dissociation of adsorbed Mo(C₆H₆)(CO)₃ to adsorbed Mo(C₆H₆)(CO)₂ and CO on the Mo(110) surface with NH preadsorbed at a coverage of 9.1 nm⁻², 1.75 nm² cell by RPBE//rev-vdW-DF2 (remark: the barrier may be too high, as the path starts above the reactants' lowest state; counts from the reactant's rearranged layer; the top may be too high, as its layer is in a higher form than the reactant's) → ETS relative to the gas-phase reactant 0.61 eV, transition-state destabilization relative to the clean surface, both energies referenced to the gas (positive = less stable) 2.73 eV
C on Si's site with added H near the interface of SiO2 on 4H-SiC(11-20), 2.3 Å into the 4H-SiC from interface 1 by DFT-r2SCAN (remark: one site in one model; not checked against measurements) → ΔE_pass (molecular H₂ reference, EF at 4H-SiC midgap, negative if exothermic) 0.31 eV